Calculated properties

The ligand transfer F* + TiBr4 → Br* + TiFBr3, which hands Br to a top Zr atom (originally bonded to 6 F) on (100) face of β-ZrF4 (1.54 nm² cell) was studied in ωB97M-V//r2SCAN+rVV10 (remark: r2SCAN+rVV10 missed its lab check on barriers; a higher saddle may lie on the way; the saddle may be that of another motion), where its E_a from the adsorbed state equals 0.17 eV, its energy of the transition state relative to the isolated reactants equals -0.72 eV and its transition-state energy relative to the adsorbed products equals 0.11 eV.
Within CCSD(T) with measured sublimation enthalpies, the reaction WO2Cl2(g) + 8/3 BH3(g) → W(s) + 2/3 BCl3(g) + 2 BH2OH(g) + H2(g) is found to have a change in enthalpy on reaction, ΔH, at 298 K of -3.82 eV.
a single Hf atom adsorbed at an A-type, square-microfaceted step of Re(0001) was studied in RPBE (remark: the same calculation in r2SCAN+rVV10 missed its lab check on barriers), where its hopping activation energy on the upper side of the step, on the terrace equals 0.126 eV, its E_a for hopping along the step foot equals 0.227 eV, its E_hop for descent over the step (from the upper edge) equals 0.809 eV, its additional step-edge barrier for hopping down, taken as descent saddle energy minus terrace saddle energy equals 0.795 eV, its energy barrier for an adatom at the upper step edge to descend by exchange with a step-edge atom equals 0.792 eV and its additional step-edge barrier for exchange descent, taken as descent saddle energy minus terrace saddle energy equals 0.778 eV.
Within r2SCAN+rVV10, a free-standing (-111) film of 6 cation layers cut from monoclinic (P21/c) HfO2 (bare, doped with 2 Y for Hf and 1 O vacancy per 44 Å² cell, dopants in the second cation layer) (remark: not checked against measurements; includes a move of the O vacancy to the surface; the k-mesh can miss a band edge) is found to have an IP (surface near the dopants) of 6.00 eV, an ionisation energy of the far face of 6.84 eV, an E_vac − E_CBM at the surface near the dopants of 1.97 eV, an electron affinity E_ea of the film face away from the dopants of 2.81 eV and a calculated band gap (counting any surface states) of 4.03 eV.
A freestanding 2.99-nm-thick (111)-oriented thin film of hafnium mononitride [Fm-3m] (23 atomic layers, both faces Hf-terminated, 300 K, current along [1-21]) was studied in RPBE on rescaled r2SCAN geometries (remark: not checked against measurements; a slightly lower magnetic state may exist), where its Sharvin conductance per unit width with E_F shifted by -0.2 eV equals 25.7 G₀/nm, its Sharvin conductance per unit width with E_F shifted by -0.1 eV equals 26.3 G₀/nm, its Sharvin conductance per unit width with E_F shifted by +0.1 eV equals 27.5 G₀/nm and its Sharvin conductance per unit width with E_F shifted by +0.2 eV equals 27.9 G₀/nm.
Within harmonic transition-state theory on RPBE//rev-vdW-DF2, the surface reaction SiH3CH3(a) → CH3(a) + SiH3(a) on Si-terminated NbSi2(10-12) with F preadsorbed at 16.3 atoms nm⁻² (1.53 nm² cell) (remark: the surface itself rearranges; the layer rearranges into a higher form than its reference, and a lower one may exist; the layer has a lower arrangement that the search missed; may include a further rebuilding of the surface; a lower path, on which other bonds change too, may exist) is found to have a log10 of the reverse rate coefficient in s⁻¹ per surface site at 300 °C, for unit coverages of the reacting species of -17.5.
interstitially incorporated Nb in amorphous Ta4N (relaxed from the largest voids, mean over sites) was studied in r²SCAN (remark: this method missed its lab check; a learned potential made the glass; single hops understate the barrier to diffusion), where its lowest barrier for a single hop equals 2.38 eV and its E_sol(TS) of the lowest-barrier hop, ref. bulk Nb equals 2.44 eV.
the oxidation of the Si-Si bond of Si(OH)-Si by ClO⁻ in water, at a corner of a ten-atom silicon cage capped with H as on a (111) face (cluster model) (3 further explicit waters, etchant at 1 mol/L, one-step oxidation) was studied in B3LYP-D4/C-PCM (remark: this method missed its lab check; only the oxidant's O transfer was searched, and its Cl transfer may be much faster), where its free-energy increase ΔG at 25 °C between the two states identified by ωB97M-V as setting the barrier equals 51.9 kJ/mol.